DFT (r2SCAN) run on Th4Ce3O14 (space group C2/m, No. 12) finished: G = 85 GPa, Young's modulus (Y) = 222 GPa
DFT (r2SCAN) run on TiGa2O5 (space group Cmcm, No. 63) finished: G = 72 GPa, Young's modulus (Y) = 193 GPa
DFT (r2SCAN) run on Ti3SiN (space group Cmcm) finished: G = 119 GPa, Young's modulus (Y) = 295 GPa
DFT (r2SCAN) run on monoclinic Pt3Si finished: G = 63 GPa, Young's modulus (Y) = 173 GPa
DFT-PBEsol run on LaPtAg (space group Cmcm) finished: G = 27 GPa, Young's modulus (Y) = 73 GPa
DFT (r2SCAN) run on Mg2Cu3Ge (space group P63/mmc) finished: G = 63 GPa, Young's modulus (Y) = 158 GPa
r²SCAN+rVV10 run on monoclinic Ga2S3 finished: G = 28 GPa, Young's modulus (Y) = 69 GPa
DFT (r2SCAN) run on CoFe2Mn6 (space group Amm2, No. 38) finished: G = 63 GPa, Young's modulus (Y) = 154 GPa
DFT (r2SCAN) run on Ba3BiO (space group P63/mmc) finished: G = 15 GPa, Young's modulus (Y) = 38 GPa
DFT (r2SCAN) run on Nb2CaN3 (space group P6_3/mcm, No. 193) finished: G = 171 GPa, Young's modulus (Y) = 418 GPa
DFT (r2SCAN) run on Pd3PbO6 (space group Cmmm, No. 65) finished: G = 45 GPa, Young's modulus (Y) = 125 GPa
DFT (r2SCAN) run on seligmannite CuPbAsS3 finished: G = 17 GPa, Young's modulus (Y) = 43 GPa
r²SCAN+rVV10 run on As2S5 (space group Fdd2) finished: G = 7 GPa, Young's modulus (Y) = 17 GPa
DFT (r2SCAN) run on TiVSnC (space group P63mc) finished: G = 89 GPa, Young's modulus (Y) = 223 GPa
DFT (r2SCAN) run on perovskite InLaO3 finished: G = 63 GPa, Young's modulus (Y) = 167 GPa
DFT (r2SCAN) run on Ni15Fe4Ge (space group P4/mmm, No. 123) finished: G = 103 GPa, Young's modulus (Y) = 265 GPa
DFT (r2SCAN) run on TiPrN2 (space group Pmmn, No. 59) finished: G = 97 GPa, Young's modulus (Y) = 245 GPa
DFT (r2SCAN) run on SnZrTe4 (space group P2/m, No. 10) finished: G = 9 GPa, Young's modulus (Y) = 22 GPa
DFT (r2SCAN) run on CdCu2SiTe2S2 (space group C2, No. 5) finished: G = 27 GPa, Young's modulus (Y) = 70 GPa
r²SCAN+U run on WMn3O6 (space group R-3, No. 148) finished: G = 49 GPa, Young's modulus (Y) = 133 GPa
DFT (r2SCAN) run on ReWZr (space group Imma, No. 74) finished: G = 80 GPa, Young's modulus (Y) = 217 GPa
DFT (r2SCAN) run on Ti2Mn3Ge (space group P63/mmc) finished: G = 92 GPa, Young's modulus (Y) = 209 GPa
DFT (r2SCAN) run on Fe2ScSi2 (space group Pbcm, No. 57) finished: G = 114 GPa, Young's modulus (Y) = 272 GPa
DFT (r2SCAN) run on ordered ZnTe0.75S0.25 (space group Pmn2_1, No. 31) finished: G = 27 GPa, Young's modulus (Y) = 70 GPa